First-principles data

According to r²SCAN+rVV10 with HSE06 band edges, Mg on La's site in La3CuSiSe7 [P63] (remark: further charges may be stable) has an acceptor level (0/-) above Ev of 0.42 eV and an acceptor level (0/-) below Ec of 1.85 eV.

At the r²SCAN with HSE06 band edges level, Sc on the Y site (Sc_Y) in Y5ScN6 [C2/m] (site 4h at 0 0.17 0.5, in the growth that favours it most) shows an E_form (EF at midgap) of 0.36 eV.

According to DFT (r2SCAN), a randomly substituted solid solution of La0.625Sc0.375VO4 [I4_1/amd] has a mixing enthalpy of 34.5 meV atom⁻¹, a mixing enthalpy interaction parameter of 0.882 eV per shared site, a density ρ of 4.35 g/cm3 and a deviation from Vegard's law, (V − V_Vegard)/V_Vegard of 0.7 %.

At the r²SCAN with HSE06 band edges level, Sb on the Sc site (Sb_Sc) in double perovskite Ba2ScSbO6 (in the growth that favours it most) (remark: further charges may be stable) shows an E_form (EF at midgap) of 0.25 eV.